Calculated properties

VSi2 [Fm-3m] | rSCAN | D(E) averaged from about 0.2 eV below to about 0.2 eV above E_F: 0.699 states/eV per atom | average v_F: 5.484 10⁵ m/s | spin polarisation of the electronic states near the Fermi level: 43.79 % | highest spin magnetic moment among all atomic sites: 1.992 μB
rhombohedral Ru3Te4 [R-3m], fixed Pt3Te4 cell | OFR2 | D(E) averaged from about 0.2 eV below to about 0.2 eV above E_F: 0.864 states/eV per atom
tetragonal Fe2WCSn [P4/mmm], fixed Fe2CrCSn cell | LAK | D(E) averaged from about 0.2 eV below to about 0.2 eV above E_F: 0.477 states/eV per atom | spin polarisation of the electronic states near the Fermi level: -71.74 % | highest spin magnetic moment among all atomic sites: 2.392 μB
MgIr2Pb2 [Pmmn], on the lattice of MgIr2Sn2 | DFT (PBEsol) | D(E) averaged from about 0.2 eV below to about 0.2 eV above E_F: 0.424 states/eV per atom